crystal & symmetry & functional & n(Mo 4d) per atom summed over filled states & normalized first moment of the occupied Mo 4d projected density of states about the VBM [eV] & n(O 2p) per atom summed over filled states & normalized first moment of the occupied O 2p projected density of states about the VBM [eV] \\
\hline
magnesium molybdenum oxide (MgMoO4) & C2/c & r2SCAN+rVV10 & 3.3 & -3.96 & 4.9 & -2.20 \\